[r2SCAN+rVV10] F2I2Os [Cmmm]: calculated bandgap = 0.8 eV